Simulation summary

The reaction GeH4(g) → GeH3* + H* (dissociative adsorption) at the two atoms of one dimer (bare Ge and bare Ge) on otherwise hydrogen-terminated Si(001) 2x1 surface (lateral cell area of 2.36 nm²) was studied in transition-state theory on RPBE//r2SCAN+rVV10 (remark: r2SCAN+rVV10 missed its lab check on barriers), where its common logarithm of the barrier-crossing frequency per free site, in s⁻¹, from the gas at 1 Torr and 400 °C equals -2.4, its common logarithm of the barrier-crossing frequency per free site, in s⁻¹, from the gas at 1 Torr and 600 °C equals -1.1, its common logarithm of the barrier-crossing frequency per free site, in s⁻¹, from the gas at 1 Torr and 800 °C equals -0.2 and its common logarithm of the barrier-crossing frequency per free site, in s⁻¹, from the gas at 1 Torr and 1000 °C equals 0.4.
Within transition-state theory on HSE06-D3(BJ)//r2SCAN+rVV10, the reaction N-AlEt2* + H → N-AlEt(CH2CH2)* + H2 (hydrogen abstraction by a radical; following N-H* + AlEt3 → N-AlEt2* + C2H6; the grafted Al is bonded to one N and one NH2 of the surface) on AlN(10-10) terminated by Al–NH2 and N–H groups (one per surface Al and N, respectively) (lateral cell size 0.93 nm²) (remark: not checked against measurements) is found to have a common logarithm of the reaction rate in s⁻¹ per open site under 1 Torr of reactant gas at 100 °C of 4.7, a common logarithm of the reaction rate in s⁻¹ per open site under 1 Torr of reactant gas at 200 °C of 4.9, a common logarithm of the reaction rate in s⁻¹ per open site under 1 Torr of reactant gas at 300 °C of 5.0 and a common logarithm of the reaction rate in s⁻¹ per open site under 1 Torr of reactant gas at 400 °C of 5.1.
The reaction O-H* + SiH3Me → O-SiH2Me* + H2 (first ligand exchange) on amorphous SiO2 with a surface OH density of 4.1 nm⁻² (lateral cell size 1.45 nm²) was studied in transition-state theory on r2SCAN+rVV10 (remark: this method missed its lab check on barriers; one patch of a glass that a learned potential made), where its common logarithm of the reaction rate in s⁻¹ per open site under 1 Torr of reactant gas at 100 °C equals -11.5, its common logarithm of the reaction rate in s⁻¹ per open site under 1 Torr of reactant gas at 200 °C equals -8.8, its common logarithm of the reaction rate in s⁻¹ per open site under 1 Torr of reactant gas at 300 °C equals -7.1, its common logarithm of the reaction rate in s⁻¹ per open site under 1 Torr of reactant gas at 400 °C equals -5.8, its log10 of the rate constant (s⁻¹) for reaction from the adsorbed state at 100 °C equals -7.2 and its log10 of the rate constant (s⁻¹) for reaction from the adsorbed state at 200 °C equals -3.4.
The reaction Si-H* + ZrCl4 → Si-ZrCl3* + HCl (ligand exchange on a hydrogen-ended surface) on dimerized Si(100)-(2×1), θ(H) = 1 ML, one H on every dimer atom (lateral cell area of 1.18 nm²) was studied in transition-state theory on ωB97M-V//r2SCAN+rVV10 (remark: not checked against measurements; the products lie above the transition state), where its common logarithm of the barrier-crossing frequency per free site, in s⁻¹, from the gas at 1 Torr and 100 °C equals -14.7, its common logarithm of the barrier-crossing frequency per free site, in s⁻¹, from the gas at 1 Torr and 200 °C equals -11.1, its common logarithm of the barrier-crossing frequency per free site, in s⁻¹, from the gas at 1 Torr and 300 °C equals -8.8, its common logarithm of the barrier-crossing frequency per free site, in s⁻¹, from the gas at 1 Torr and 400 °C equals -7.1, its log10 of the rate constant in s⁻¹ from the adsorbed state at 100 °C equals -10.5 and its log10 of the rate constant in s⁻¹ from the adsorbed state at 200 °C equals -5.5.
The etch step (*C)3Si(OH) + HCl(g) → (*C)3SiCl + H2O(g) (HCl replacing OH) on OH-covered 4H-SiC(0001) (one OH on each outermost Si) (0.98 nm² slab model) was studied in transition-state theory on RPBE//r2SCAN+rVV10 (remark: r2SCAN+rVV10 missed its lab check on barriers; on the hexagonally stacked one of this polytype's two terraces; the saddle may be that of another motion), where its log10 of the elementary-step rate per free surface site in s⁻¹ from the gas at p = 1 Torr and T = 25 °C equals -39.2, its log10 of the elementary-step rate per free surface site in s⁻¹ from the gas at p = 1 Torr and T = 250 °C equals -21.2 and its log10 of the elementary-step rate per free surface site in s⁻¹ from the gas at p = 1 Torr and T = 600 °C equals -11.5.
Within transition-state theory on rev-vdW-DF2//r2SCAN+rVV10, the etch step (*N)SiF3 + H2O(g) → *NH + SiF3(OH)(g) (H2O breaking the last Si-N back bond; once the site has reacted with 2 HF; the site also has a dative bond) on β-Si3N4(0001) surface with 6.0 NH2 and 6.0 NH groups per nm² (A = 1.50 nm² per surface cell) (remark: r2SCAN+rVV10 missed its lab check on barriers; the reference surface relaxed to a lower form) is found to have a log10 of the gas-surface reaction rate per open site in s⁻¹ at 1 Torr and 25 °C, gas phase as the initial state of -8.2, a log10 of the gas-surface reaction rate per open site in s⁻¹ at 1 Torr and 250 °C, gas phase as the initial state of -4.1, a log10 of the gas-surface reaction rate per open site in s⁻¹ at 1 Torr and 600 °C, gas phase as the initial state of -1.8, a log10 of the rate constant (s⁻¹) from the adsorbed state at 25 °C of -5.0, a log10 of the rate constant (s⁻¹) from the adsorbed state at 250 °C of 2.1 and a log10 of the rate constant (s⁻¹) from the adsorbed state at 600 °C of 5.9.
Within transition-state theory on r2SCAN+rVV10, the etch step HCl(g) → Cl (on 1 Ga) + H (on 1 As) (HCl splitting its H-Cl bond, starting over Ga and As) on bare GaAs(110) (1.35 nm² cell) (remark: not checked against measurements; a barrierless path may exist; a lower path may exist) is found to have a log10 of the elementary-step rate per free surface site in s⁻¹ from the gas at p = 1 Torr and T = 25 °C of 2.6, a log10 of the elementary-step rate per free surface site in s⁻¹ from the gas at p = 1 Torr and T = 250 °C of 2.6, a log10 of the elementary-step rate per free surface site in s⁻¹ from the gas at p = 1 Torr and T = 600 °C of 2.8, a log10 of the rate constant in s⁻¹ for reaction from the adsorbed state at 25 °C of 6.4, a log10 of the rate constant in s⁻¹ for reaction from the adsorbed state at 250 °C of 8.4 and a log10 of the rate constant in s⁻¹ for reaction from the adsorbed state at 600 °C of 9.5.
The reaction SiH2Cl2(g) → SiHCl2* + H* (dissociative adsorption; SiHCl2 goes to the Sn atom and H to the Ge atom) at neighbouring atoms of two dimers in one row (bare Ge and bare Sn) on 2×1-reconstructed clean Ge(001) (lateral cell area of 2.56 nm²) was studied in transition-state theory on RPBE//r2SCAN+rVV10 (remark: r2SCAN+rVV10 missed its lab check on barriers), where its common logarithm of the barrier-crossing frequency per free site, in s⁻¹, from the gas at 1 Torr and 300 °C equals -6.5, its common logarithm of the barrier-crossing frequency per free site, in s⁻¹, from the gas at 1 Torr and 400 °C equals -5.4 and its common logarithm of the barrier-crossing frequency per free site, in s⁻¹, from the gas at 1 Torr and 500 °C equals -4.5.
The etch step (*Ge)GeF3 + HF(g) → *GeH + GeF4(g) (HF breaking the last Ge-Ge back bond; once the site has reacted with 2 HF) on (2×1) Ge(100) with one hydrogen atom chemisorbed on each atom of the surface dimers (1.28 nm² slab model) was studied in transition-state theory on RPBE//r2SCAN+rVV10 (remark: r2SCAN+rVV10 missed its lab check on barriers; a lower path may exist), where its log10 of the elementary-step rate per free surface site in s⁻¹ from the gas at p = 1 Torr and T = 25 °C equals -31.0, its log10 of the elementary-step rate per free surface site in s⁻¹ from the gas at p = 1 Torr and T = 250 °C equals -16.5 and its log10 of the elementary-step rate per free surface site in s⁻¹ from the gas at p = 1 Torr and T = 600 °C equals -8.7.
The ligand transfer O* + SiF4 → O-SiF3* + F*, which hands F to a top Mo atom (originally bonded to 6 O) on bare α-MoO3(010) (1.29 nm² cell) was studied in transition-state theory on RPBE//r2SCAN+rVV10 (remark: not checked against measurements; a lower path may exist; the slab may be too thin), where its log10 of the gas-surface reaction rate per open site in s⁻¹ at 1 Torr and 150 °C, gas phase as the initial state equals -23.0, its log10 of the gas-surface reaction rate per open site in s⁻¹ at 1 Torr and 250 °C, gas phase as the initial state equals -18.4 and its log10 of the gas-surface reaction rate per open site in s⁻¹ at 1 Torr and 350 °C, gas phase as the initial state equals -15.3.
Within transition-state theory on r2SCAN+rVV10, the reaction Ge2H6(g) → GeH3* + GeH3* (dissociative adsorption) at the two atoms of one dimer (bare Si and bare Si) on Si0.25Ge0.75(001) 2×1 surface with spectator H adatoms away from the reaction site (lateral cell area of 2.51 nm²) (remark: this method missed its lab check on barriers; a lower path may exist; one random arrangement of the alloy) is found to have a common logarithm of the barrier-crossing frequency per free site, in s⁻¹, from the gas at 1 Torr and 300 °C of 0.2, a common logarithm of the barrier-crossing frequency per free site, in s⁻¹, from the gas at 1 Torr and 400 °C of 0.4, a common logarithm of the barrier-crossing frequency per free site, in s⁻¹, from the gas at 1 Torr and 500 °C of 0.5, a log10 of the rate constant in s⁻¹ from the adsorbed state at 300 °C of 7.0, a log10 of the rate constant in s⁻¹ from the adsorbed state at 400 °C of 7.8 and a log10 of the rate constant in s⁻¹ from the adsorbed state at 500 °C of 8.4.
The ligand transfer Cl* + BBr3 → Br* + BClBr2, which hands Br to a top Hf atom (originally bonded to 4 O and 3 Cl) on HfO2(-111) (monoclinic, chlorinated surface, 9.2 Cl/nm²) (A = 1.31 nm² per surface cell) was studied in transition-state theory on rev-vdW-DF2//r2SCAN+rVV10 (remark: r2SCAN+rVV10 missed its lab check on barriers; a lower path may exist; includes the strain of a crowded layer), where its log10 of the gas-surface reaction rate per open site in s⁻¹ at 1 Torr and 150 °C, gas phase as the initial state equals -13.6, its log10 of the gas-surface reaction rate per open site in s⁻¹ at 1 Torr and 250 °C, gas phase as the initial state equals -10.9, its log10 of the gas-surface reaction rate per open site in s⁻¹ at 1 Torr and 350 °C, gas phase as the initial state equals -9.0, its log10 of the rate constant (s⁻¹) from the adsorbed state at 150 °C equals -5.3, its log10 of the rate constant (s⁻¹) from the adsorbed state at 250 °C equals -2.0 and its log10 of the rate constant (s⁻¹) from the adsorbed state at 350 °C equals 0.2.
Within transition-state theory on r2SCAN+rVV10, the etch step *TiF + HF(g) → *TiF-F + H (on 1 OH) (HF splitting its H-F bond; once the site has reacted with 1 HF) on pristine (001) facet of anatase TiO2 (A = 1.28 nm² per surface cell) (remark: not checked against measurements; a barrierless path may exist; a lower path may exist) is found to have a log10 of the gas-surface reaction rate per open site in s⁻¹ at 1 Torr and 250 °C, gas phase as the initial state of 1.5, a log10 of the gas-surface reaction rate per open site in s⁻¹ at 1 Torr and 600 °C, gas phase as the initial state of 2.3, a log10 of the rate constant (s⁻¹) from the adsorbed state at 25 °C of -1.5, a log10 of the rate constant (s⁻¹) from the adsorbed state at 250 °C of 5.0 and a log10 of the rate constant (s⁻¹) from the adsorbed state at 600 °C of 8.4.